Simulation summary

We ran r²SCAN with spin–orbit coupling on electron carriers in BeLiAs (space group P4/nmm) and found that its thermopower S with 1e+18 carriers/cm³ at 600 K is -504 μV K⁻¹, its thermopower S with 1e+19 carriers/cm³ at 600 K is -310 μV K⁻¹, its thermopower S with 1e+20 carriers/cm³ at 600 K is -150 μV K⁻¹ and its thermopower S with 1e+21 carriers/cm³ at 600 K is -113 μV K⁻¹. When electron carriers in SnHgCu2Te2S2 (space group C2) is calculated with r²SCAN with spin–orbit coupling (remark: The undoped crystal's own electrons and holes change the coefficient by 10 μV/K or more up to 10¹⁸ per cm³ at 300 K, up to 10¹⁹ at 600 K and up to 10²⁰ at 900 K, and the second set's often at heavier doping and lower temperature too. Those values hang on the gap, and on giving electrons and holes the same relaxation time. r2SCAN usually makes a gap too narrow. HSE06 gives these bands a gap of 0.51 eV), the thermopower S with 1e+18 carriers/cm³ at 600 K is -108 μV K⁻¹, the thermopower S with 1e+19 carriers/cm³ at 600 K is -148 μV K⁻¹ and the thermopower S with 1e+20 carriers/cm³ at 600 K is -103 μV K⁻¹. When p-type transport in Rh2O3(III)-type diindium trioxide is calculated with r²SCAN with spin–orbit coupling (remark: The holes are so heavy that they may hop rather than move in bands, which the calculation assumes), the thermopower S with 1e+18 carriers/cm³ at 600 K is 887 μV K⁻¹, the thermopower S with 1e+19 carriers/cm³ at 600 K is 689 μV K⁻¹, the thermopower S with 1e+20 carriers/cm³ at 600 K is 490 μV K⁻¹ and the thermopower S with 1e+21 carriers/cm³ at 600 K is 292 μV K⁻¹. We ran r²SCAN with spin–orbit coupling on holes in Y2CdGe2 (space group P4/mbm) (remark: The undoped crystal's own electrons and holes change the coefficient by 10 μV/K or more up to 10²¹ per cm³ at 300 K, up to 10²¹ at 600 K and up to 10²¹ at 900 K, and the second set's often at heavier doping and lower temperature too. Those values, of which some even have their sign reversed, hang on the overlap, and on giving electrons and holes the same relaxation time. r2SCAN can close a real gap. HSE06 gives these bands no gap) and found that its thermopower S with 1e+18 carriers/cm³ at 600 K is 1 μV K⁻¹, its thermopower S with 1e+19 carriers/cm³ at 600 K is 1 μV K⁻¹, its thermopower S with 1e+20 carriers/cm³ at 600 K is 1 μV K⁻¹ and its thermopower S with 1e+21 carriers/cm³ at 600 K is 3 μV K⁻¹. When p-type transport in Pb3Mg3TeO14P2 (space group P321) is calculated with HSE06 with spin–orbit coupling, the thermopower S with 1e+18 carriers/cm³ at 600 K is 720 μV K⁻¹, the thermopower S with 1e+19 carriers/cm³ at 600 K is 522 μV K⁻¹, the thermopower S with 1e+20 carriers/cm³ at 600 K is 326 μV K⁻¹ and the thermopower S with 1e+21 carriers/cm³ at 600 K is 140 μV K⁻¹. When electrons in Ge2TeSe (space group Pm) is calculated with HSE06 with spin–orbit coupling, the thermopower S with 1e+18 carriers/cm³ at 600 K is -5 μV K⁻¹, the thermopower S with 1e+19 carriers/cm³ at 600 K is -222 μV K⁻¹ and the thermopower S with 1e+20 carriers/cm³ at 600 K is -133 μV K⁻¹. When electron carriers in In5AgTe8 (space group P-42m) is calculated with HSE06 with spin–orbit coupling, the thermopower S with 1e+18 carriers/cm³ at 600 K is -384 μV K⁻¹, the thermopower S with 1e+19 carriers/cm³ at 600 K is -219 μV K⁻¹ and the thermopower S with 1e+20 carriers/cm³ at 600 K is -116 μV K⁻¹. We ran HSE06 with spin–orbit coupling on holes in K3(B12H12)Br (space group R-3m) and found that its thermopower S with 1e+18 carriers/cm³ at 600 K is 772 μV K⁻¹, its thermopower S with 1e+19 carriers/cm³ at 600 K is 573 μV K⁻¹, its thermopower S with 1e+20 carriers/cm³ at 600 K is 375 μV K⁻¹ and its thermopower S with 1e+21 carriers/cm³ at 600 K is 175 μV K⁻¹. We ran HSE06 with spin–orbit coupling on electron carriers in Y6Ca2BaO12 (space group P-6) and found that its thermopower S with 1e+18 carriers/cm³ at 600 K is -617 μV K⁻¹, its thermopower S with 1e+19 carriers/cm³ at 600 K is -419 μV K⁻¹, its thermopower S with 1e+20 carriers/cm³ at 600 K is -223 μV K⁻¹ and its thermopower S with 1e+21 carriers/cm³ at 600 K is -26 μV K⁻¹. When electron carriers in Zr2SrBaO6 (space group Cmmm) is calculated with r²SCAN with spin–orbit coupling, the thermopower S with 1e+18 carriers/cm³ at 600 K is -591 μV K⁻¹, the thermopower S with 1e+19 carriers/cm³ at 600 K is -395 μV K⁻¹, the thermopower S with 1e+20 carriers/cm³ at 600 K is -213 μV K⁻¹ and the thermopower S with 1e+21 carriers/cm³ at 600 K is -86 μV K⁻¹. We ran r²SCAN with spin–orbit coupling on p-type transport in Sn4GeTe4Se (space group R3m) (remark: The undoped crystal's own electrons and holes change the coefficient by 10 μV/K or more up to 10¹⁸ per cm³ at 300 K, up to 10¹⁹ at 600 K and up to 10²⁰ at 900 K, and the second set's often at heavier doping and lower temperature too. Those values, of which some even have their sign reversed, hang on the gap, and on giving electrons and holes the same relaxation time. r2SCAN usually makes a gap too narrow. HSE06 gives these bands a gap of 0.17 eV) and found that its thermopower S with 1e+18 carriers/cm³ at 600 K is -29 μV K⁻¹, its thermopower S with 1e+19 carriers/cm³ at 600 K is 103 μV K⁻¹ and its thermopower S with 1e+20 carriers/cm³ at 600 K is 146 μV K⁻¹. We ran r²SCAN with spin–orbit coupling on electron carriers in cubic perovskite potassium trifluoromagnesate and found that its thermopower S with 1e+18 carriers/cm³ at 600 K is -499 μV K⁻¹, its thermopower S with 1e+19 carriers/cm³ at 600 K is -303 μV K⁻¹ and its thermopower S with 1e+20 carriers/cm³ at 600 K is -128 μV K⁻¹. When holes in CdZn3Se4 (space group Amm2) is calculated with HSE06 with spin–orbit coupling, the thermopower S with 1e+18 carriers/cm³ at 600 K is 592 μV K⁻¹, the thermopower S with 1e+19 carriers/cm³ at 600 K is 396 μV K⁻¹, the thermopower S with 1e+20 carriers/cm³ at 600 K is 215 μV K⁻¹ and the thermopower S with 1e+21 carriers/cm³ at 600 K is 84 μV K⁻¹. When electron carriers in cuspidine-type Ga2La4O9 is calculated with r²SCAN with spin–orbit coupling, the thermopower S with 1e+18 carriers/cm³ at 600 K is -508 μV K⁻¹, the thermopower S with 1e+19 carriers/cm³ at 600 K is -313 μV K⁻¹ and the thermopower S with 1e+20 carriers/cm³ at 600 K is -138 μV K⁻¹. We ran HSE06 with spin–orbit coupling on electron carriers in PbK2P4O12 (space group I-4) and found that its thermopower S with 1e+18 carriers/cm³ at 600 K is -682 μV K⁻¹, its thermopower S with 1e+19 carriers/cm³ at 600 K is -484 μV K⁻¹, its thermopower S with 1e+20 carriers/cm³ at 600 K is -287 μV K⁻¹ and its thermopower S with 1e+21 carriers/cm³ at 600 K is -103 μV K⁻¹. We ran r²SCAN with spin–orbit coupling on p-type transport in alpha-bismuth orthoniobate and found that its thermopower S with 1e+18 carriers/cm³ at 600 K is 776 μV K⁻¹, its thermopower S with 1e+19 carriers/cm³ at 600 K is 578 μV K⁻¹, its thermopower S with 1e+20 carriers/cm³ at 600 K is 380 μV K⁻¹ and its thermopower S with 1e+21 carriers/cm³ at 600 K is 184 μV K⁻¹. When electron carriers in β-hafnium nitride bromide (space group R-3m) is calculated with r²SCAN with spin–orbit coupling, the thermopower S with 1e+18 carriers/cm³ at 600 K is -653 μV K⁻¹, the thermopower S with 1e+19 carriers/cm³ at 600 K is -454 μV K⁻¹, the thermopower S with 1e+20 carriers/cm³ at 600 K is -256 μV K⁻¹ and the thermopower S with 1e+21 carriers/cm³ at 600 K is -71 μV K⁻¹. When electrons in Ag2HgGeTe3S (space group Cm) is calculated with HSE06 with spin–orbit coupling, the thermopower S with 1e+18 carriers/cm³ at 600 K is -403 μV K⁻¹, the thermopower S with 1e+19 carriers/cm³ at 600 K is -231 μV K⁻¹ and the thermopower S with 1e+20 carriers/cm³ at 600 K is -124 μV K⁻¹. When p-type transport in t-barium tin tetrafluoride is calculated with r²SCAN with spin–orbit coupling, the thermopower S with 1e+18 carriers/cm³ at 600 K is 795 μV K⁻¹, the thermopower S with 1e+19 carriers/cm³ at 600 K is 597 μV K⁻¹, the thermopower S with 1e+20 carriers/cm³ at 600 K is 398 μV K⁻¹ and the thermopower S with 1e+21 carriers/cm³ at 600 K is 200 μV K⁻¹. When p-type transport in TeSe2 (space group P21) is calculated with HSE06 with spin–orbit coupling, the thermopower S with 1e+18 carriers/cm³ at 600 K is 577 μV K⁻¹, the thermopower S with 1e+19 carriers/cm³ at 600 K is 381 μV K⁻¹, the thermopower S with 1e+20 carriers/cm³ at 600 K is 201 μV K⁻¹ and the thermopower S with 1e+21 carriers/cm³ at 600 K is 60 μV K⁻¹. When p-type transport in tetragonal perovskite strontium hafnium oxide is calculated with r²SCAN with spin–orbit coupling, the thermopower S with 1e+18 carriers/cm³ at 600 K is 831 μV K⁻¹, the thermopower S with 1e+19 carriers/cm³ at 600 K is 633 μV K⁻¹, the thermopower S with 1e+20 carriers/cm³ at 600 K is 436 μV K⁻¹ and the thermopower S with 1e+21 carriers/cm³ at 600 K is 244 μV K⁻¹. We ran r²SCAN with spin–orbit coupling on electrons in Ba3GeO5 (space group I4/mcm) and found that its thermopower S with 1e+18 carriers/cm³ at 600 K is -550 μV K⁻¹, its thermopower S with 1e+19 carriers/cm³ at 600 K is -358 μV K⁻¹, its thermopower S with 1e+20 carriers/cm³ at 600 K is -208 μV K⁻¹ and its thermopower S with 1e+21 carriers/cm³ at 600 K is -119 μV K⁻¹. We ran HSE06 with spin–orbit coupling on electrons in Ta3Sb (space group Pm-3n) and found that its thermopower S with 1e+18 carriers/cm³ at 600 K is 5 μV K⁻¹, its thermopower S with 1e+19 carriers/cm³ at 600 K is 5 μV K⁻¹, its thermopower S with 1e+20 carriers/cm³ at 600 K is 0 μV K⁻¹ and its thermopower S with 1e+21 carriers/cm³ at 600 K is -34 μV K⁻¹. When electrons in cubic BaBiO3 (space group Fm-3m) is calculated with HSE06 with spin–orbit coupling, the thermopower S with 1e+18 carriers/cm³ at 600 K is -85 μV K⁻¹, the thermopower S with 1e+19 carriers/cm³ at 600 K is -175 μV K⁻¹ and the thermopower S with 1e+20 carriers/cm³ at 600 K is -128 μV K⁻¹.